Calculated properties

Zr₄Ti₄CuAg₃ (space group Cm, monoclinic) / DFT-PBEsol / ΔHf -0.09 eV per atom
Ta₂CuCo₃Al₃ (space group Amm2, orthorhombic) / DFT-r2SCAN / ΔHf -0.24 eV per atom
CaAgGe₂ (space group P2₁/m, monoclinic) / vdW-DF2 (remark: doubtful: it includes the strain energy of another functional's geometry) / ΔHf -0.24 eV per atom
AgSbSe₃ (space group C2/m, monoclinic) / DFT-PBEsol / ΔHf -0.11 eV per atom
LaYSi₂O₇ (space group C2, monoclinic) / MACE-MPA-0 (machine-learned potential) / ΔHf -3.38 eV per atom
In₃GaAl₆As₆Sb₄ (space group C2, monoclinic) / DFT-HSE06 / ΔHf -0.38 eV per atom
La₂Pt₃HfGe₄ (space group P4̄m2, tetragonal) / DFT-r2SCAN / ΔHf -1.02 eV per atom
Hf₂Zr₂Pt₃Au (space group I4mm, tetragonal) / DFT-PBEsol / ΔHf -0.78 eV per atom
MgFe₄Sn₆ (space group I4̄2m, tetragonal) / BEEF-vdW (remark: doubtful: it includes the strain energy of another functional's geometry) / ΔHf 0.08 eV per atom
MnCoPt₆Pd₂Ni₂ (space group Pm, monoclinic) / OFR2 (remark: doubtful: it includes the strain energy of another functional's geometry) / ΔHf -0.13 eV per atom
Ti₂NbTe₆ (space group C2/m, monoclinic) / optB88-vdW / ΔHf -0.69 eV per atom
ScGe2Sb3Te8 (space group Cm), sheet, 1 layer / SG4 (remark: doubtful: it includes the strain energy of another functional's geometry) / ΔHf -0.12 eV per atom
Ba₃SrAu₆ (space group Amm2, orthorhombic) / PET-OMAD-S (machine-learned potential) / ΔHf -0.64 eV per atom
Ta₃Mo₈ (space group C2/m, monoclinic) / PET-MAD-S 1.6 (machine-learned potential) / ΔHf -0.13 eV per atom
Ga4B2As3Sb3 (space group P3m1) / rVV10 (remark: doubtful: it includes the strain energy of another functional's geometry) / ΔHf 0.20 eV per atom
Sc4BiTeS2 (space group Pmmm) / DFT-HSE06 (remark: doubtful: it includes the strain energy of another functional's geometry) / ΔHf -1.32 eV per atom